First-principles data

Task: estimate the MACE-MPA-0 (machine-learned potential) result for orthorhombic ThFe2CSi in Cmcm, no. 63.
Answer: frequency of the lowest Γ-point optical mode (negative values denote imaginary frequencies) 80.31 cm^-1